* Ge(111), with one H on each top Ge atom, etch step (*Ge)3GeH + Br(g) → (*Ge)3Ge• + HBr(g) (Br• taking H), 1.25 nm² cell: HSE06-D3(BJ)//r2SCAN+rVV10 (remark: not checked against measurements; without the halogen atom's spin-orbit coupling) ΔE$_{rxn}$ with reactants and products at infinite separation -0.80 eV, adsorbed product complex energy with respect to the isolated reactants -1.11 eV
* the reaction CF2C(O)CC(CF3)O* → CF3C(O)CC(CF)O* + F* on Rh(100): RPBE//rev-vdW-DF2 (remark: not checked against measurements) ΔE$_{r}$ (each adsorbed species calculated separately) -0.77 eV
* α-cristobalite SiO$_{2}$(101) with 4.9 Q3 silanols (single Si-OH) per nm², reaction O-H* + O-WF5* → (O)2WF4* + HF (later ligand exchange; following O-H* + WF6 → O-WF5* + HF; the grafted W is bonded to one O of the surface), surface cell area 1.63 nm²: ωB97M-V//r2SCAN+rVV10 (remark: not checked against measurements) reaction energy including product desorption 0.72 eV, E$_{rxn}$ to the isolated products, best site sampled 0.53 eV, ΔE$_{rxn}$ (adsorbed products, before desorption) 0.87 eV, desorption energy of the volatile product -0.15 eV
* bixbyite Y$_{2}$O$_{3}$(111) with a fluorinated surface holding 9.3 F per nm², etch step *YF3 + *O + HF(g) + HF(g) → *YF3-F + *O-H + HF(g) (HF splitting its H-F bond over YF3 and O, with a second HF as the proton's relay), 1.94 nm² supercell: RPBE//r2SCAN+rVV10 (remark: not checked against measurements; an adsorbed atom ends beneath the surface; the surface has many forms, and lower ones may exist) overall reaction energy at the best site identified (reactants and products both separated) -0.17 eV
* vitreous La$_{2}$Si$_{2}$O$_{7}$, reaction Si-O + CH3OH → Si-OCH3 + H-O of one molecule with one Si-O bond, single typical site, bond length 1.64 Å, target Si coordination: 4 O, leaving O coordination: 1 Si and 2 La, angles to the bond at O: 86°, 165°: r2SCAN on r2SCAN+rVV10 geometries (remark: the same calculation in r2SCAN+rVV10 missed its lab check on reaction energies; a learned potential made the glass; other bonds change too; the search is unsure in glasses with a metal; the molecule splits at another bond first) product-state energy with the free molecule plus empty glass as the zero of energy (negative = more stable) 1.37 eV
* surface reaction CH$_{3}$OH(ad) → CH$_{2}$OH(ad) + H(ad) on ethylbenzene-modified Mo(321) (1.2 molecules nm⁻²), 1.67 nm² cell, PhEt: ethylbenzene: optB88-vdW//rev-vdW-DF2 (remark: not checked against measurements) ΔE$_{r}$ (each adsorbed species calculated separately) -0.62 eV
* CH$_{3}$CH$_{2}$I(a) → C$_{2}$H$_{5}$(a) + I(a) on Ru(0001) precovered with 1.3 2,4-dimethylpentadienyl/nm², 1.59 nm² cell, dmpd: 2,4-dimethylpentadienyl: optB88-vdW//rev-vdW-DF2 (remark: not checked against measurements) ΔE$_{r}$ (each adsorbed species calculated separately) -1.46 eV
* PF$_{3}$* → PF$_{2}$* + F* on Co/Si-terminated CoSi$_{2}$(110): r2SCAN+rVV10//rev-vdW-DF2 (remark: not checked against measurements) ΔE$_{r}$ (each adsorbed species calculated separately) 0.01 eV
* reaction CCC* → C2* + C* on Al-terminated D023-ZrAl3(110): r2SCAN+rVV10//rev-vdW-DF2 (remark: not checked against measurements) ΔE$_{r}$ (each adsorbed species calculated separately) 1.54 eV
* the reaction CHCHCCH* → CHCCH* + CH* on Mo/Si-terminated tetragonal MoSi2(110): RPBE//rev-vdW-DF2 (remark: not checked against measurements) ΔE$_{r}$ (each adsorbed species calculated separately) -0.40 eV
* HCO* → CH* + O* on η2-CuAl(001) (Al/Cu-terminated, axis convention b < c < a): optB88-vdW//rev-vdW-DF2 (remark: not checked against measurements) ΔE$_{r}$ (each adsorbed species calculated separately) -1.08 eV
* the reaction HCHO* → CH2* + O* on Al/Cu-terminated θ-CuAl2(101): RPBE//rev-vdW-DF2 (remark: not checked against measurements) ΔE$_{r}$ (each adsorbed species calculated separately) -1.03 eV